Calculated properties

compound & symmetry & system & theory & remark & maximum atom-resolved spin moment [Bohr magnetons] \\
\hline
CaCdFe2Ge4O12 & C2 & - & TM & - & 0.015 \\
β-FeB$_4$O$_7$ & - & - & r2SCAN+rVV10 & - & 3.502 \\
K$_{16}$BC$_{15}$ & P2 & - & DFT (PBEsol) & - & 0.165 \\
LiFeAl$_2$O$_6$ (lithium iron aluminum oxide) & C2/m & (010) facet, 8.4 Å thick film & HISS & not the ground state & 2.950 \\
CuAgMnSiS$_4$ & I-4 & - & SCAN & - & 4.396 \\
MnFe$_2$MgN (manganese iron magnesium nitride) & P4/mmm & - & HSE06 hybrid DFT & - & 3.648 \\
La$_3$VAlS$_7$ (lanthanum vanadium aluminum sulfide) & P6$_3$ & - & r2SCAN meta-GGA & not the ground state & 2.444 \\
MnZn$_2$N$_3$ (manganese zinc nitride) & Cmc2$_1$ & (100) facet, 4.7 Å thick film & HSE06 hybrid DFT & not the ground state & 1.931 \\